gas-phase electron-impact dissociative ionization e + WH<sub>2</sub>F<sub>2</sub> → WH<sub>2</sub>F⁺ + F + 2e / PBE0-D3(BJ)//ωB97X-D3(BJ) (remark: not checked against measurements; a ground state's spin is unsure) / E<sub>th</sub> (thermochemical, 0 K): 14.22 eV
Sr-doped polar orthorhombic ZrO<sub>2</sub> (Pca2₁) with Sr on 6.25% of cation sites and charge-compensating vacancies on 3.12% of O sites, one Zr<sub>30</sub>Sr<sub>2</sub>O<sub>62</sub> quasi-random supercell as a single-domain (001) film, equibiaxial strain of -2%, Voigt axes set with 1 on the long axis and 3 on the polarization vector counted from the fluorite structure / DFT (LDA) (remark: not checked against measurements) / C<sub>11</sub>: 393 GPa / C<sub>22</sub>: 329 GPa / C<sub>33</sub>: 370 GPa / C<sub>23</sub>: 130 GPa / C<sub>13</sub>: 145 GPa / C<sub>12</sub>: 188 GPa
bare TiN(100), C atom (bonded to 3 H and C; one of 2 alike) of intact adsorbed tricarbonyl(2,3-dimethylbutadiene)ruthenium, coverage 0.86 per nm² / RPBE ΔSCF on r2SCAN+rVV10 geometries (remark: not checked against measurements; the hole is probably overscreened in this small cell; a charge-transfer final state, so the main line may lie higher) / core-level C 1s binding-energy shift (relative to C bonded to 3 H and C in gaseous Ru(dmbd)(CO)3, after adding the adsorbate-free surface's work function): -2.33 eV
clean (100) surface of silicon with p(2×2) ordering of buckled dimers, surface Si atom (bonded to 3 Si, and to F of the adsorbate; 0.3 Å below the adsorbate-free surface's top heavy atom; one of 2 alike) beside reacted F2 (split into 2 × F (on Si)), θ = 0.85 nm⁻² / HSE06 ΔSCF on r2SCAN+rVV10 geometries (remark: other products may be lower) / Si 2p3/2 BE (vs. E<sub>vac</sub> of the adsorbate-free surface, one-point calibration to experiment): 105.31 eV / Si 2p3/2 binding energy shift relative to the substrate peak: 1.02 eV
β-Si3N4(0001) with 6.0 OH and 6.0 NH per nm², reaction O-H* + Ru(PhEt)(Et-chd) → O-Ru(PhEt)(Et-chd·H)* (Ru(PhEt)(Et-chd) = (1-ethyl-1,4-cyclohexadiene)(ethylbenzene)ruthenium), 1.50 nm² cell, gas at 10 Pa / transition-state theory on optB88-vdW//r2SCAN+rVV10 (remark: r2SCAN+rVV10 missed its lab check on sticking probabilities; a lower path may exist; the product can fall back, so it assumes a further step that takes 1 s; the slab has a lower form) / lg(r<sub>net</sub> / s⁻¹) per site, competing pathways excluded, T = 150 °C: -10.8 / lg(r<sub>net</sub> / s⁻¹) per site, competing pathways excluded, T = 250 °C: -11.8 / lg(r<sub>net</sub> / s⁻¹) per site, competing pathways excluded, T = 350 °C: -12.5 / lg(r<sub>net</sub> / s⁻¹) per site, competing pathways excluded, T = 450 °C: -13.0
amorphous phase of In-Ga-Zn-O with 3:1:1 cation stoichiometry, In atom (bonded to 6 O; 2.78 Å from the defect) at interstitial H (charge -1; as a hydroxyl; nearest metals In at 2.5 Å, In at 2.6 Å, In at 2.7 Å, Zn at 2.8 Å and In at 2.8 Å) / DFT-r2SCAN (remark: such values missed their lab check, which had only other elements; a learned potential made the glass; metals trap two of the electrons, and in HSE06 such forms are almost never as stable as charge +1; includes a lasting rearrangement of the glass) / ¹¹⁵In C_Q: -240 MHz / asymmetry parameter of the nuclear quadrupole interaction: 0.41
hydroxylated α-Al<sub>2</sub>O<sub>3</sub>(0001) with a bridging OH density of 15.3 nm⁻², band of the Hf-O stretch of O bonded to two Al and Hf (mixed with the skeletal bend at Al bonded to six O; Al-O stretch of O bonded to two Al and Hf; one mode per cell) at the reacting site before the step O-HfCl3* + H2O → O-HfCl2(OH)* + HCl (earlier: HfCl4 binds at O-H and loses Cl as HCl), 1.4 nm² surface cell / rev-vdW-DF2 (remark: such values missed their lab check in r2SCAN+rVV10) / harmonic vibrational wavenumber ν̃: 736 cm⁻¹
gas-phase dissociative ionization e⁻ + Ge(vinyl) → Ge⁺ + C2H3 + 2 e⁻ / ωB97M-V//ωB97X-D3(BJ) (remark: not checked against measurements) / E<sub>th</sub> (thermochemical, 0 K): 10.67 eV
SiClI<sub>3</sub>(ads) on NiSi<sub>2</sub>(111) with Si termination / rev-vdW-DF2 / change in zero-point vibrational energy (ZPVE) upon adsorption: 0.01 eV / Bader net charge Q<sub>ads</sub>: -0.02 e / change in work function due to adsorption of one adsorbate per 1.15 nm²: -0.01 eV / highest-frequency harmonic mode of the adsorbate: 536 cm⁻¹
a shorted capacitor of tetragonal (P4mm) BaTiO3 (001) between Pt(001) electrodes, 25 cation planes thick, ending in TiO2, fcc Pt strained to fit the film, abrupt single-domain model / PBEsol with a finer k-mesh on r2SCAN+rVV10 geometries (remark: the same calculation in r2SCAN+rVV10 missed its lab check; carriers spilled into the film in r2SCAN+rVV10, so barriers and fields reflect a pinned band edge, not the interface; includes any change in the interface's bonding) / change in the interfacial barrier E<sub>C</sub> − E<sub>F</sub> on ferroelectric switching (P away from minus toward the electrode): 0.43 eV
amorphous GaF3, reaction Ga(CH3)* + F* + CH4(g) → Ga(CH3)2* + HF(g) at a top Ga atom (originally bonded to 5 F), 1.39 nm² cell / r2SCAN+rVV10 (remark: not checked against measurements; a state may be metastable; one site of one small amorphous model) / reaction energy of the ligand's uptake: 1.93 eV
zinc-blende AlAs, Zn dopant on an Al site, defect charge -1, concentration 1e20 cm⁻³, carrier-phonon scattering not included / HSE06 (partly with r2SCAN force constants) + T-matrix and Boltzmann transport (remark: the same calculation in r2SCAN missed its lab check on dopants that give free carriers; the defect's scattering is probably a little low) / mean phonon-defect scattering rate τ⁻¹ at 0.5 THz from the force-constant perturbation V<sub>K</sub> alone: 0.0018 ns⁻¹ / mean phonon-defect scattering rate τ⁻¹ at 1 THz from the force-constant perturbation V<sub>K</sub> alone: 0.031 ns⁻¹ / mean phonon-defect scattering rate τ⁻¹ at 1.5 THz from the force-constant perturbation V<sub>K</sub> alone: 0.21 ns⁻¹ / mean phonon-defect scattering rate τ⁻¹ at 2 THz from the force-constant perturbation V<sub>K</sub> alone: 1.5 ns⁻¹ / mean phonon-defect scattering rate τ⁻¹ at 3 THz from the force-constant perturbation V<sub>K</sub> alone: 26 ns⁻¹ / mean phonon-defect scattering rate τ⁻¹ at 4 THz from the force-constant perturbation V<sub>K</sub> alone: 19 ns⁻¹
amorphous phase of In-Ga-Zn-O with 1:3:2 cation stoichiometry, Ga atom (bonded to 4 O; 2.55 Å from the defect) at an O vacancy holding two H (charge 0; as two H on metals; the missing O was bonded to 2 Ga and 1 Zn; nearest metals Ga at 1.9 Å, Ga at 2.0 Å, Zn at 2.2 Å, Ga at 3.1 Å and Ga at 3.2 Å) / DFT-r2SCAN (remark: not checked against measurements; a learned potential made the glass; with the core hole its sign may differ) / initial-state Ga 1s core-level binding energy shift relative to the Ga average in the defect-free film: -0.28 eV / ΔE<sub>B</sub>(Ga 1s, initial state) with respect to the same site in the defect-free cell: -0.03 eV
aqueous cleavage of the Si-O bond of SiF3-OB(OH)3⁻ (a cluster model of borosilicate glass) by water, 3 additional explicit water molecules, pure water, associative mechanism / ωB97M-V/C-PCM//B3LYP-D4 (remark: this method missed its lab check) / relative Gibbs energy of the post-reaction complex (25 °C, separated reactants as zero): -4.8 kJ/mol
ZnGaInO<sub>4</sub> [P2/m, #10], Tc dopant on a Ga site, Ga and Zn ordered in rows, charge +2, spin 1, about Cs symmetry, nucleus: Tc with 5 O at 1.78 to 2.10 Å, part of the defect and with the most spin / DFT-HSE06 / Voronoi atomic spin population ρ: 1.487 electrons / s-orbital spin population in the atom's PAW sphere: 0.006 electrons / N<sub>d</sub>↑ − N<sub>d</sub>↓ in the atom's PAW sphere: 1.437 electrons / f-projected spin magnetization within the atom's PAW sphere: 0.001 electrons
the reaction CH3NC(CH)O* → CH3NC(C)O* + H* on Ru(10-11) / harmonic transition-state theory on RPBE//rev-vdW-DF2 / log10 of the forward rate coefficient in s⁻¹ at 200 °C: 8.5 / log10 of the forward rate coefficient in s⁻¹ at 300 °C: 9.4 / log10 of the forward rate coefficient in s⁻¹ at 400 °C: 10.1 / log10(k<sub>rev</sub>/s⁻¹) at 300 °C, per site at unit coverages: 5.1
amorphous In-Ga oxide (In:Ga = 1:5), In atom (bonded to 6 O; 3.90 Å from the defect) at an O vacancy (charge +2; the missing O was bonded to 3 Ga; nearest metals Ga at 2.0 Å, Ga at 2.2 Å, Ga at 2.3 Å, Ga at 3.2 Å and Ga at 3.9 Å) / HSE06 on r2SCAN geometries (remark: such values missed their lab check, which had only other elements; a learned potential made the glass) / ¹¹⁵In C_Q: 165 MHz
bare α-quartz SiO2(0001), closed by siloxane bridges, band of the Si-O stretch of O bonded to Hf and Si (mixed with the motion of the slab's own bonds; one mode per cell) at the reacting site after the step HfCl4 → HfCl3* + Cl*, 1.4 nm² surface cell / r2SCAN+rVV10 (remark: not checked against measurements; the product may have lower forms) / I<sub>IR</sub> per cell (E ⊥ surface): 210 km/mol
CH<sub>3</sub>CH<sub>2</sub>C* → CH<sub>3</sub>CHC* + H* on the N-terminated ε-TaN(10-11) surface / harmonic transition-state theory on optB88-vdW//rev-vdW-DF2 (remark: the same calculation in rev-vdW-DF2 missed its lab check on barriers; the barrier may be too low, as DFT didn't follow the whole path) / log10 of the forward rate coefficient in s⁻¹ at 200 °C: 8.2 / log10 of the forward rate coefficient in s⁻¹ at 300 °C: 9.0 / log10 of the forward rate coefficient in s⁻¹ at 400 °C: 9.6 / log10(k<sub>rev</sub>/s⁻¹) at 300 °C, per site at unit coverages: 4.2
HF(ads) on CoSi<sub>2</sub>(111) with Si termination / rev-vdW-DF2 (remark: this method missed its lab check) / adsorption energy, with more negative values meaning stronger binding: -0.23 eV
gas-phase reaction GaF3(thf) → GaF3 + THF, thf: tetrahydrofuran / ωB97M(2)//PBE0-D3(BJ) (remark: this method missed its lab check) / bond dissociation enthalpy at 298 K: 137.3 kJ/mol
gas-phase electron-impact dissociative ionization e + BFBr → BBr⁺ + F + 2e / PBE0-D3(BJ)//ωB97X-D3(BJ) (remark: not checked against measurements) / E<sub>th</sub> (thermochemical, 0 K): 15.12 eV
CH<sub>3</sub>CH* dissociation to CH<sub>2</sub>CH* and H* on the Mo/N termination of β-Mo<sub>2</sub>N(001) / optB88-vdW//rev-vdW-DF2 (remark: not checked against measurements) / ΔE<sub>rxn</sub> (species adsorbed separately): -0.20 eV
clean (100) surface of germanium with p(2×2) ordering of buckled dimers, B atom (in B2H6; bonded to 4 H) of reacted B2H6 (rearranged), θ = 0.78 nm⁻² / PBEsol ΔSCF on r2SCAN+rVV10 geometries (remark: its lab check passed, but had no case like this; other products may be lower) / B 1s BE (vs. E<sub>vac</sub> of the adsorbate-free surface, one-point calibration to experiment): 193.82 eV